| Compound | Space group | Method | Work function [eV] |
|---|---|---|---|
| (111) Pd₆Ag₂S surface | No. 225 | r2SCAN | 5.2 |
| (023) Zr₃BN surface | No. 63 | r2SCAN | 4.0 |